* unsupported 8-cation-layer (101) slab cleaved from ferroelectric o-Hf0.5Zr0.5O2 (Pca21), polar axis c, Hf and Zr in alternate planes, with 1 × (O²⁻ added on the positive face and O²⁻ taken off on the negative face) per 37 Å² cell: PBEsol on r²SCAN+rVV10 geometries (remark: not checked against measurements) energy of the crystal that it was cut from relative to the bulk monoclinic (P21/c) phase 55.2 meV per cation
* slab model of the orthorhombic Pbcn HfO2 (001) surface (free-standing, 2 cation layers), indexed with a = 4.9 Å, b = 5.7 Å, c = 5.2 Å, no adsorbates: PBEsol on r²SCAN+rVV10 geometries (remark: not checked against measurements) energy of the crystal that it was cut from relative to the bulk monoclinic (P21/c) phase 133.1 meV per cation
* slab model of the tetragonal ZrO2 (101) surface (P42/nmc, free-standing, 5 cation layers), NH3 adsorbed on both surfaces at 3 per 45 Å² each, indexed to lattice parameters 3.6, 3.6 and 5.2 Å: LDA on r²SCAN+rVV10 geometries (remark: not checked against measurements) energy of the crystal that it was cut from relative to the bulk monoclinic (P21/c) phase 54.7 meV per cation